zinc blende ZnS (F-43m) was studied in PBEsol+D3(BJ), where its relative energy vs. the P63mc polymorph equals -0.76 meV/atom. 2H-silicon carbide (wurtzite-type initial configuration) was studied in HSE06 (remark: doubtful: it includes the strain energy of another functional's geometry), where its relative energy vs. the P63mc polymorph equals 2.51 meV/atom. WN (F-43m) was studied in MACE-MPA-0 (machine-learned potential) (remark: doubtful), where its relative energy vs. the P63mc polymorph equals 322.0 meV/atom. Within r2SCAN+rVV10, NiAs-type magnesium sulfide (remark: doubtful: it includes the strain energy of another functional's geometry) is found to have a relative energy vs. the P63mc polymorph of -24.02 meV/atom. Within rev-vdW-DF2, hexagonal Te2Se (P6_3mc) (relaxed from Cmc2_1) is found to have a relative energy vs. the P63mc polymorph of -0.01 meV/atom. trigonal indium selenide bromide (P3m1) was studied in r2SCAN+D3(BJ), where its relative energy vs. the P63mc polymorph equals -0.48 meV/atom. Within HSE06, rhombohedral InGeP (R3m) (remark: doubtful: it includes the strain energy of another functional's geometry) is found to have a relative energy vs. the P63mc polymorph of -11.12 meV/atom. Within HSE06, ScAgNiGa (P-3m1) (remark: doubtful: it includes the strain energy of another functional's geometry) is found to have a relative energy vs. the P63mc polymorph of 4.03 meV/atom. hexagonal SnCuHf (P-62m) was studied in PBEsol, where its relative energy vs. the P63mc polymorph equals 61.55 meV/atom.